DFT results

Task: estimate the binary-encounter-Bethe (BEB) theory on Hartree-Fock orbitals with an ωB97M-V threshold result for gaseous ZnMe(nPr) (name: methyl(propyl)zinc) (remark: not checked against measurements).
Answer: total electron ionization (EI) cross-section maximum 14.2 Å² and electron energy at the ionization cross section maximum 76 eV

Q: What does binary-encounter-Bethe (BEB) theory on Hartree-Fock orbitals with an ωB97M-V threshold give for gaseous LaCl (name: lanthanum monochloride) (remark: not checked against measurements; its ionization threshold is unsure; Hartree-Fock's electronic state may differ from DFT's; a ground state's spin is unsure; spin-contaminated)?
A: The total electron ionization (EI) cross-section maximum is 11.4 Å² and the electron energy at the ionization cross section maximum is 48 eV.